Calculated properties

| formula | symmetry | method | remark | result |
|---|---|---|---|---|
| 2H-WS2 | P63/mmc, no. 194 | HSE06 with spin–orbit coupling | - | thermoelectric power of the undoped crystal at 900 K with density-of-states scattering 742 μV K⁻¹ |
| Sc2OSe2 | C2/m, no. 12 | r2SCAN with spin–orbit coupling | - | thermoelectric power of the undoped crystal at 900 K with density-of-states scattering 250 μV K⁻¹ |
| Ba2Bi2S5 | C2/m, no. 12 | HSE06 with spin–orbit coupling | - | thermoelectric power of the undoped crystal at 600 K with density-of-states scattering -195 μV K⁻¹; thermoelectric power of the undoped crystal at 900 K with density-of-states scattering -80 μV K⁻¹ |
| CuHg2InS4 | Pmn21, no. 31 | r2SCAN with spin–orbit coupling | The undoped crystal's own electrons and holes change the coefficient by 10 μV/K or more up to 10¹⁹ per cm³ at 300 K, up to 10²⁰ at 600 K and up to 10²⁰ at 900 K, and the second set's often at heavier doping and lower temperature too. Those values, of which some even have their sign reversed, hang on the gap, and on giving electrons and holes the same relaxation time. r2SCAN usually makes a gap too narrow. HSE06 gives these bands a gap of 0.73 eV | thermoelectric power of the undoped crystal at 300 K with density-of-states scattering -37 μV K⁻¹; thermoelectric power of the undoped crystal at 600 K with density-of-states scattering -28 μV K⁻¹; thermoelectric power of the undoped crystal at 900 K with density-of-states scattering -26 μV K⁻¹ |
| Sr2Pd3O8 | R-3m, no. 166 | r2SCAN with spin–orbit coupling | The undoped crystal's own electrons and holes change the coefficient by 10 μV/K or more up to 10¹⁸ per cm³ at 600 K and up to 10¹⁹ at 900 K, and the second set's often at heavier doping and lower temperature too. Those values, of which some even have their sign reversed, hang on the gap, and on giving electrons and holes the same relaxation time. r2SCAN usually makes a gap too narrow. HSE06 gives these bands a gap of 2.35 eV | thermoelectric power of the undoped crystal at 600 K with density-of-states scattering 237 μV K⁻¹; thermoelectric power of the undoped crystal at 900 K with density-of-states scattering 76 μV K⁻¹ |
| In4SeS5 | Pmmn | r2SCAN with spin–orbit coupling | The undoped crystal's own electrons and holes change the coefficient by 10 μV/K or more up to 10¹⁹ per cm³ at 900 K, and the second set's often at heavier doping and lower temperature too. Those values hang on the gap, and on giving electrons and holes the same relaxation time. r2SCAN usually makes a gap too narrow. HSE06 gives these bands a gap of 1.27 eV | thermoelectric power of the undoped crystal at 600 K with density-of-states scattering -656 μV K⁻¹; thermoelectric power of the undoped crystal at 900 K with density-of-states scattering -420 μV K⁻¹ |
| ordered Ba0.5Ca0.5Te2 | P4/nbm, no. 125 | r2SCAN with spin–orbit coupling | The undoped crystal's own electrons and holes change the coefficient by 10 μV/K or more up to 10¹⁹ per cm³ at 600 K and up to 10¹⁹ at 900 K, and the second set's often at heavier doping and lower temperature too. Those values, of which some even have their sign reversed, hang on the gap, and on giving electrons and holes the same relaxation time. r2SCAN usually makes a gap too narrow. HSE06 gives these bands a gap of 0.80 eV | thermoelectric power of the undoped crystal at 300 K with density-of-states scattering 698 μV K⁻¹; thermoelectric power of the undoped crystal at 600 K with density-of-states scattering 377 μV K⁻¹; thermoelectric power of the undoped crystal at 900 K with density-of-states scattering 263 μV K⁻¹ |
| Zn2VN3 | Cmc21, no. 36 | r2SCAN with spin–orbit coupling | - | thermoelectric power of the undoped crystal at 900 K with density-of-states scattering -630 μV K⁻¹ |